Calculated properties

- clean Si(100)-p(2×2) with buckled dimers, band of the Mo-O stretch of O bonded to Mo (one mode per cell) at the reacting site after the step MoO2Cl2 → MoO2Cl* + Cl*, simulation cell of 1.2 nm²: r2SCAN+rVV10 (remark: not checked against measurements; this method's intensities are noisy on Si and Ge, and weak ones by twofold or more; the product may have lower forms) IR intensity per cell with the field normal to the surface 77 km/mol